Simulation summary

Ba$_{2}$Pt$_{3}$Ge$_{3}$ [P6$_{3}$/mcm], (10$\bar{1}$1) facet by r2SCAN+rVV10 (remark: may be polar) -> surface formation energy 0.56 J/m2
Bi$_{4}$Sb$_{3}$Te [Pm], (20$\bar{1}$) facet by RPBE -> surface formation energy 0.11 J/m2
Li$_{2}$Ge(OH)$_{6}$ [P$\bar{3}$], (0001) facet by r2SCAN+rVV10 -> surface formation energy 0.34 J/m2
Zr$_{2}$W$_{3}$Re [R$\bar{3}$m], (01$\bar{1}$5) facet by DFT-LDA -> surface formation energy 3.31 J/m2
ScTa$_{2}$AlB$_{4}$ [P6$_{3}$/mmc], (0001) facet by r2SCAN meta-GGA -> surface formation energy 2.67 J/m2
LaI2Br [Cmcm], (043) surface by r2SCAN+rVV10 (remark: perhaps lowered by a distortion) -> surface formation energy 0.10 J/m2
Cd$_{2}$SnGeN$_{4}$ [Pmn2$_{1}$], (110) facet by r2SCAN+rVV10 -> surface formation energy 1.52 J/m2
Ni$_{5}$BeGe$_{3}$ [P6$_{3}$/mcm], (10$\bar{1}$2) facet, spin-paired calculation by r2SCAN meta-GGA -> surface formation energy 1.22 J/m2